OH-terminated amorphous SiO2 (4.1 OH nm⁻²), C atom (in a molecule with no bond to the surface; bonded to 3 H and C; one of 2 alike) of intact adsorbed iPrOH, at a coverage of 0.69/nm² by HSE06 ΔSCF on r2SCAN+rVV10 geometries (remark: its lab check passed, but had no case like this; one small patch, and a learned potential made the glass; the surface is metastable, as it has a lower form) -> C 1s XPS binding energy referred to the vacuum level of the surface before adsorption and calibrated to a single measured peak 290.13 eV
180° domain wall on (100) in ferroelectric orthorhombic Pca2_1 ZrO2 with Y substituted for Zr at the wall, DW type: tetragonal pattern conserved with no polar-layer offset, charge: -1, defect position in nonpolar parent cell: (0, 0, 0), DW area per defect: 51 Å² by r2SCAN+rVV10 -> distance from Y to its nearest bonded neighbor at the lowest-energy domain-wall site 2.17 Å, net Bader charge of Y at its preferred position at the wall 2.25 e, shortest Y bond length in the preferred domain 2.15 Å, Bader partial charge of the yttrium atom in its preferred domain 2.25 e
Si(100)-(2×1), with one OH and one H on each dimer, and every OH on the same side of the row, C atom (bonded to 3 H and N; one of 8 alike) of intact adsorbed Zr(NMe2)4, coverage 0.85 per nm² by HSE06 ΔSCF on r2SCAN+rVV10 geometries (remark: not checked against measurements; at best metastable, as a reacted form is lower) -> C 1s binding energy shift with respect to C bound to 3 H and one N in gas-phase TDMAZr -1.40 eV
reaction Ta(CH3O)5(g) + 4 SiH3Cl(g) → TaSi2(s) + 2 SiCl2(g) + 5 CO(g) + 27/2 H2(g) by RPBE//rev-vdW-DF2 (remark: this method missed its lab check, putting depositions too far uphill) -> reaction energy (electronic) 11.55 eV, Gibbs reaction energy at 200 °C, all gases at 1 bar each 0.11 eV, Gibbs reaction energy at 300 °C, all gases at 1 bar each -1.83 eV, Gibbs reaction energy at 400 °C, all gases at 1 bar each -3.78 eV
the reaction 2 NH2* → NH3* + NH* on N/Ti-terminated TiN(100) by harmonic transition-state theory on RPBE//rev-vdW-DF2 -> log10 of the forward rate constant in site⁻¹ s⁻¹ at 200 °C and unit coverages 7.8, log10 of the forward rate constant in site⁻¹ s⁻¹ at 300 °C and unit coverages 8.5, log10 of the forward rate constant in site⁻¹ s⁻¹ at 400 °C and unit coverages 9.0
gas-phase reaction TaCl(NMe2)4 → TaCl(NMe2)3 + NMe2 by r2SCAN-D4//PBE0-D3(BJ) (remark: not checked against measurements) -> reaction enthalpy for bond cleavage at 298 K 279.6 kJ mol⁻¹
amorphous TiO2 surface with an OH density of 4.1 nm⁻², reaction [C4H9S]* + TiCl4 → Cl* + [C4H9S]TiCl3 at a full inhibitor layer of butanethiol (bound by BuSH + OH* → C4H9S* + H2O; 2.7 per nm²), 1.46 nm² supercell by r2SCAN+rVV10 (remark: not checked against measurements; in the adsorbed product the ligand only bridges to the surface; one patch of a glass that a learned potential made) -> energy of the adsorbed products relative to the separated reactants -1.10 eV
SiH3Cl on the hydroxylated (-111) facet of monoclinic-phase HfO2 bearing both terminal (2.3 nm⁻²) and bridging (2.3 nm⁻²) OH, not dissociated, surface concentration 0.76E14 cm-2 by ωB97M-V//r2SCAN+rVV10 (remark: not checked against measurements; partly dissociated, with a bond stretched by over 18%; at best metastable, as a reacted form is lower in r2SCAN+rVV10) -> energy of adsorption, negative when adsorption is favorable -1.47 eV
amorphous 2:1:1 indium-gallium-zinc oxide, O atom (of a hydroxyl; neighbours Ga at 1.94 Å (which has 4 O), Zn at 2.19 Å (5 O), Zn at 2.31 Å (4 O); H at 0.973 Å; 0.97 Å from the defect) at interstitial H (charge +1; as a hydroxyl; nearest metals Zn at 2.4 Å, Ga at 2.5 Å, In at 2.7 Å, Zn at 2.8 Å and Ga at 3.1 Å) by r2SCAN (remark: not checked against measurements; a learned potential made the glass; without the cell's charged background, about 0.2 eV higher per unit of positive charge; with the core hole its sign may differ) -> O 1s binding energy shift in the initial-state approximation, relative to the O mean in the pristine film 1.16 eV, initial-state O 1s core-level shift (CLS) from the same atom's binding energy in the pristine structure 1.24 eV
amorphous indium-zinc oxide (2:1 In:Zn), In atom (neighbours O at 2.09, 2.13, 2.20, 2.30 and 2.48 Å; H at 1.84 Å; nearest metal In at 3.18 Å; 1.84 Å from the defect) at an O vacancy holding one H (charge +1; as H on metal; the missing O was bonded to 4 In; nearest metals In at 2.1 Å, In at 2.2 Å, In at 2.6 Å, In at 3.0 Å and In at 3.5 Å) by LAK on r2SCAN geometries (remark: such values missed their lab check, which had only other elements; a learned potential made the glass) -> ¹¹⁵In nuclear quadrupole coupling constant (C_Q) 350 MHz, η_Q 0.22
borophosphosilicate glass with three B and two P to 14 Si (modelled as Si28B6P4O75), reaction B-O + HCl → B-Cl + H-O of one molecule with one B-O bond, at one 1.37 Å bond picked for a low transition state, with the attacked B bonded to 3 O, and the leaving O to 1 B and 1 Si at an angle of 127° to the bond by r2SCAN on r2SCAN+rVV10 geometries (remark: barely checked against measurements; the glass is a bond-switching model; probably about 0.2 eV too low, to judge by coupled cluster on molecules; the attacked bond doesn't fully break) -> transition state energy E_TS (referenced to the free gas and pristine glass) 0.98 eV, activation barrier ΔE‡ referenced to the molecule's most stable precursor state at the bond 0.95 eV
amorphous-phase Ga2O3, O atom (neighbours Ga at 1.83 Å (which has 4 O), Ga at 1.93 Å (5 O), Ga at 1.96 Å (4 O); 1.99 Å from the defect) at an O vacancy (charge +1; the missing O was bonded to 3 Ga; nearest metals Ga at 1.6 Å, Ga at 1.9 Å, Ga at 2.3 Å, Ga at 3.0 Å and Ga at 3.7 Å) by LAK on r2SCAN geometries (remark: not checked against measurements; a learned potential made the glass; this form is never the stable one in HSE06) -> A_iso(¹⁷O) -68.2 MHz, oxygen-17 principal hyperfine parameter A of smallest magnitude -58.1 MHz, ¹⁷O HFC tensor principal value of intermediate magnitude -58.5 MHz, largest-magnitude principal value of the ¹⁷O hyperfine tensor -88.1 MHz
dissociation of adsorbed SiHF3 into SiF3* and H* on Si-terminated CoSi2(111) by rev-vdW-DF2 (remark: DFT didn't follow the whole path) -> silicon-hydrogen distance in the activated complex (bond being broken) 1.52 Å, abs(ν_imag) at the TS, rigid slab 49 cm⁻¹, net Bader charge on the adsorbate in the activated complex -0.03 e, zero-point vibrational energy correction to the forward reaction barrier -0.04 eV
amorphous 4:2:3 indium-gallium-zinc oxide, O atom (bonded to 1 In and 3 Zn; 3.00 Å from the defect) at interstitial H (charge -1; as H on metal; nearest metals In at 1.8 Å, Zn at 1.8 Å, Ga at 2.8 Å, In at 2.9 Å and Zn at 3.0 Å) by r2SCAN (remark: not checked against measurements; a learned potential made the glass; usually not the lowest form at this charge; without the cell's charged background, about 0.2 eV higher per unit of positive charge; with the core hole its sign may differ) -> O 1s binding energy shift in the initial-state approximation, relative to the O mean in the pristine film 0.05 eV, initial-state O 1s core-level shift (CLS) from the same atom's binding energy in the pristine structure -0.14 eV
Na + P system (two neutral atoms in free space), lowest unrestricted SCF solution located by scalar-relativistic ωB97M-V (remark: unlike r2SCAN's) -> excess of α over β electrons at an interatomic distance of 0.15 Å 0.00, excess of α over β electrons at an interatomic distance of 1.6 Å 0.00
wurtzite ZnO (P6_3mc), vacancy–indium complex (V_Zn–In_Zn), charge 0, spin 1/2, about C1 symmetry, nucleus: In with 4 O at 1.98 to 2.16 Å, part of the defect, 4.56 Å from the atom with the most spin by HSE06 (remark: the isotropic part lacks core polarization) -> A(¹¹⁵In) principal value (smallest in magnitude) -3.21 MHz, ¹¹⁵In A-tensor principal component (middle in magnitude) -3.53 MHz, A(¹¹⁵In) principal value (largest in magnitude) -3.72 MHz
c-BN, substitutional gallium on the boron site, charge state 0, defect concentration 1×10²⁰ cm⁻³, T = 300 K, within the RTA by HSE06 (partly with r2SCAN force constants) + T-matrix and Boltzmann transport (remark: the same calculation in r2SCAN missed its lab check) -> frequency up to which the spectral thermal conductivity integrates to 50% of κ_lat 11 THz, phonon mean free path at 50% cumulative thermal conductivity 93 nm
amorphous 2:1:2 indium-gallium-zinc oxide, In atom (with a share of the trapped electrons; neighbours O at 2.08, 2.35, 2.35 and 2.48 Å; nearest metal In at 2.87 Å; 2.06 Å from the defect) at an O vacancy holding one H (charge -1; as H on metal; the missing O was bonded to 3 In; nearest metals In at 2.1 Å, In at 2.1 Å, In at 2.2 Å, Ga at 3.3 Å and In at 3.3 Å) by LAK ΔSCF on r2SCAN geometries (remark: not checked against measurements; a learned potential made the glass; metals trap two of the electrons, and in HSE06 such forms are almost never as stable as charge +1; without the cell's charged background, about 0.2 eV higher per unit of positive charge) -> In 3d binding energy relative to the average for indium in the defect-free film -0.06 eV
amorphous gallium-zinc oxide (1:5 Ga:Zn), Zn atom (bonded to 3 O; to 4 O without the defect; 1.70 Å from the defect) at an O vacancy (charge 0; the missing O was bonded to 4 Zn; nearest metals Zn at 1.6 Å, Zn at 1.7 Å, Zn at 1.7 Å, Zn at 1.9 Å and Zn at 3.7 Å) by r2SCAN (remark: not checked against measurements; a learned potential made the glass; with the core hole its sign may differ) -> Zn 1s binding energy shift in the initial-state approximation, relative to the Zn mean in the pristine film 1.20 eV, initial-state Zn 1s core-level shift (CLS) from the same atom's binding energy in the pristine structure 0.93 eV
Mo (Im-3m), isolated [111] wire in vacuum, 0.6 nm in diameter,, 5-atom cell, competing spin state with max. moment magnitude 0.13 μ_B and Σm_i = 0.2 μ_B by r2SCAN -> ΔE per 5-atom cell with respect to the non-spin-polarized state -0.001 eV
clean α-Al2O3(0001) slab, O atom (bonded to C, and to Al of the surface; one of 2 alike) of intact adsorbed CO2, at a coverage of 0.73/nm² by r2SCAN ΔSCF on r2SCAN+rVV10 geometries (remark: not checked against measurements) -> O 1s core-level shift (CLS) from the line of O bound to C in gas-phase CO2 -3.22 eV, ΔBE_initial(O 1s) vs. O bonded to C in CO2(g) -1.21 eV, final-state term of ΔBE(O 1s) vs. gas-phase CO2 (reference O bonded to C) -2.01 eV
the gas-phase dissociative ionization e⁻ + P(NMe2) → P⁺ + NMe2 + 2 e⁻ by B2GP-PLYP-D3(BJ)//ωB97X-D3(BJ) (remark: not checked against measurements) -> thermochemical threshold at 0 K 13.13 eV
AlN (P63mc), ordered alloy with Fe on 1 of 8 Al sites, wurtzite structure, neutral Al7FeN8 cell of symmetry P3m1, in shear on (10-10) along [-12-10], other stresses relaxed by r2SCAN -> Al-N bond length (most elongated bond of this type) under a shear strain of 17.5% 1.930 Å, Al-N bond length (most elongated bond of this type) under a shear strain of 21% 1.937 Å, Al-N bond length (most elongated bond of this type) under a shear strain of 22.9% 1.941 Å, Al-N bond length (most elongated bond of this type) under a shear strain of 24.5% 1.944 Å, Al-N bond length (most elongated bond of this type) under a shear strain of 26.2% 1.948 Å, Al-N bond length (most elongated bond of this type) under a shear strain of 28% 1.954 Å
fragmentation of gaseous AlCl(OSiH3) into AlCl and SiH3O⁻ upon electron capture by ωB97M-V//ωB97X-D3(BJ) (remark: not checked against measurements) -> thermochemical threshold at 0 K 0.30 eV
Pca2₁ ZrO2 with 6.25% Ti on the cation sites, σ = 0, single SQS configuration, Zr30Ti2O64 by r2SCAN -> mean static k value at fixed strain 28.4, static dielectric tensor component ε_11 at fixed strain, with 1 along the long axis a 23.1, static dielectric constant along b at fixed strain 30.6, ε_cc(0) at fixed strain, c being the polar axis 31.5
amorphous-phase InGaZnO4, Zn atom (bonded to 4 O at 1.96 to 2.11 Å), pristine structure from quench run 2 by r2SCAN (remark: such values missed their lab check; a learned potential made the glass) -> ⁶⁷Zn NQCC (C_Q) 17.8 MHz, η_Q 0.55
a single Mo adatom on one layer of pseudomorphic Cu on Ru(0001) by r2SCAN+rVV10 (remark: not checked against measurements; a lower route may have been missed; the adatom is metastable, as it's lower once it enters or rearranges the surface; it may sink or react before it hops; it's partly embedded in the top layer; the added element's arrangement is assumed) -> activation energy for adatom hopping along the easiest direction 0.714 eV
EuGe2-type CaSi2, DFT-r2SCAN optimised crystal structure by r2SCAN -> average carrier speed at the Fermi level 7.06 ×10⁵ m/s
otherwise H-covered Si(001)-2×1, with its top three layers of Ge, reaction Cl* + H* → HCl(g) (recombinative desorption) with one atom from each of two neighbouring top atoms that aren't dimerised (GeH-Cl and GeH-H), 2.36 nm² surface cell by HSE06-D3(BJ)//r2SCAN+rVV10 (remark: r2SCAN+rVV10 missed its lab check on barriers; a lower path may exist) -> activation energy 1.99 eV, reverse activation energy from the adsorbed products 1.67 eV
gas-phase reaction TeH(NEt2) → Te + HNEt2 by transition-state theory on ωB97M(2)//PBE0-D3(BJ) (remark: not checked against measurements; the products need a change of spin) -> log10 of the HPL rate constant k∞ in s⁻¹ at 200 °C -1.8, log10 of the HPL rate constant k∞ in s⁻¹ at 300 °C 0.8, log10 of the HPL rate constant k∞ in s⁻¹ at 400 °C 2.6
hydrolytic Si–N scission by liquid H2O in a Si(NHSiH3)2F-NHSiH3 cluster representing silicon nitride, 3 additional explicit water molecules, pure water, associative mechanism by B3LYP-D4/C-PCM (remark: this method missed its lab check; ωB97M-V's Si-N barriers are far below those from measured etch rates) -> Gibbs free energy at 25 °C of the upper point relative to the lower point (points taken from the ωB97M-V barrier) 76.3 kJ mol⁻¹
gas-phase reaction Ga(nacnac)3 → Ga(nacnac)2 + nacnac, nacnac: N,N'-dimethyl-2,4-pentanediiminato by a collision-limit estimate on r2SCAN-D4//PBE0-D3(BJ) (remark: not checked against measurements; the program warned about an electronic state) -> upper bound on log10(k∞/s⁻¹) at 200 °C -4.4, upper bound on log10(k∞/s⁻¹) at 300 °C 0.4, upper bound on log10(k∞/s⁻¹) at 400 °C 3.7